DFT results

Crystal	Space group	System	Functional	Remark	net magnetic moment μ [μB/atom]
Co$_{7}$Ti	P-6m2	+0.75% equibiaxial strain in (0001)	v2-sregTM	doubtful	1.09
Co$_{7}$Rh	Fm-3m	(001) in-plane biaxial strain of +4.5%, no out-of-plane cell relaxation	PBEsol	-	1.60